DFT results

Crystal; Symmetry; System; Theory; Result
CoNi3Si8; P4/mmm, No. 123; -; LDA (VWN); electronic DOS in a window of about ±0.4 eV centered on the Fermi energy 0.201 states/eV per atom
HfNb5Ti4Si6; Amm2, No. 38; fixed HfZr5Ti4Si6 cell; PBE; electronic DOS in a window of about ±0.4 eV centered on the Fermi energy 0.908 states/eV per atom
B1 HgTe; -; initial structure: rock salt; optB88-vdW; electronic DOS in a window of about ±0.4 eV centered on the Fermi energy 0.529 states/eV per atom
Ni6Al7In2; R3, No. 146; -2.4% [1-100] uniaxial strain; PBE; "electronic DOS in a window of about ±0.4 eV centered on the Fermi energy 0.296 states/eV per atom; strain energy 4.809 meV atom⁻¹; σ_uniaxial (tensile > 0) -4.183 GPa"